Within LAK, CaCsAt3 in Cmcm is found to have a computed widest band gap in the vicinity of the Fermi level of 3.038 eV and a computed E_gap (HOMO-LUMO) of 3.038 eV.
SnAu4Ca3 in R-3m was studied in r2SCAN-L, where its electronic density of states near the Fermi level (within about 0.4 eV) equals 0.395 states/eV per atom.
Within r2SCAN+SOC, the Ga2CuPd3(110) surface in P4/mmm (4.4 Å thin film) (remark: doubtful) is found to have a workfunction of 4.7 eV.
Within PBEsol, a neutral K vacancy in CsKIn2Pb2 in P4mm (24-atom cell) (remark: doubtful) is found to have an electronic density of states near the Fermi level (within about 0.4 eV) of 0.398 states/eV per atom.
Within PBEsol, the Cl_Se defect (site 1 of 3) in Cu2MgSiSe4 in Pmn21 (substituted fraction x = 1/16) (remark: doubtful) is found to have a computed widest band gap in the vicinity of the Fermi level of 0.342 eV.
The Al_Sn defect (5-fold site) in Sn3ZnRh4Sr2 in P-4m2 (Al doping level: 16.7%) was studied in rev-vdW-DF2, where its electronic density of states near the Fermi level (within about 0.4 eV) equals 0.476 states/eV per atom.
A slab model of the (100) surface of MoCs2OF5 (slab thickness ca. 10 Å, Miller indices {110} in the underlying cubic lattice, Br substitution at the outermost F positions) was studied in r²SCAN, where its computed band-gap energy equals 1.4 eV.
Within PBEsol, the Sm2S3(001) surface in Pnma (7.5 Å thin film) is found to have a workfunction of 6.4 eV.
Ag2Ta3 in Fmmm was studied in SevenNet-l3i5 (machine-learned potential), where its C44 equals 64.52 GPa, its Voigt-Reuss-Hill Poisson ratio ν_VRH equals 0.367, its longitudinal sound velocity vl (polycrystalline) equals 3.685 km s⁻¹, its speed of sound (shear waves, polycrystal) equals 1.689 km s⁻¹ and its elastic-constant Debye temperature TD equals 215.3 K.
The neutral Cr_Mg defect (next to 1 Cr, 1 Ga and 10 Mg) in GaCrMg14 in P-6m2 (pure-element reservoirs, 32-atom supercell) was studied in r2SCAN+rVV10 (remark: doubtful: it includes the strain energy of another functional's geometry), where its E_form equals 0.8 eV.
Within PBEsol, the Cr_V defect in CuV3 in Pm-3n (substituted fraction x = 1/24) (remark: doubtful) is found to have a total magnetic moment per cell of 2.68 μB.
Y6As5S in C2/m was studied in r²SCAN, where its cell length a equals 7.076 Å, its b-axis length equals 12.26 Å and its unit-cell parameter c equals 7.076 Å.
the InCd2NaS4(100) surface in I-42m (9.0 Å thin film) was studied in LDA (remark: doubtful: it includes the strain energy of another functional's geometry), where its surface formation energy equals 0.7 J m⁻².
Within HSE06, the Hg_Zn defect in Zn2CdMgO4 in Pmm2 (substituted fraction x = 1/8) is found to have a computed widest band gap in the vicinity of the Fermi level of 2.007 eV and a computed E_gap (HOMO-LUMO) of 2.007 eV.
Within HSE06, the Cr_Ta defect in L12 Rh3Ta in Pm-3m (substituted fraction x = 1/8) (remark: doubtful) is found to have a total magnetic moment per cell of 2.82 μB and a maximum site-projected spin moment of 3.291 μB.
Within BEEF-vdW, W3TaN4 in Pmm2 is found to have an electronic density of states near the Fermi level (within about 0.4 eV) of 0.456 states/eV per atom.